* silicon, defect pair of substitutional Ge and substitutional N (Ge_Si–N_Si), charge 0, spin 1/2, about C3v symmetry, nucleus: Si with 4 Si at 2.35 to 2.36 Å, 7.6 Å from the atom with the most spin, mean of 3 alike: r2SCAN on HSE06 geometries (remark: sensitive to the k-mesh; the isotropic part lacks core polarization) isotropic HFCC of ²⁹Si -7.43 MHz, anisotropic HF interaction constant b for ²⁹Si (defined by A∥ = a + 2b) -0.83 MHz